Compound  observed  Method  low-frequency dielectric constant
cubic barium metastannate  static permittivity 20 (perovskite, ceramic)  r2SCAN+rVV10  17.6
chalcocyanite (cupric sulfate)  static permittivity 10.3 (293 K, anhydrous)  PBEsol  12.8